DFT results

Crystal & Space group & Theory & Computed smallest valence-to-conduction band gap at the same k-point [eV] \\
\hline
RbAgS & P4/nmm & RPBE & 0.829 \\
tetragonal GaSrLiP$_{2}$ & I-4m2 & PBEsol & 0.790 \\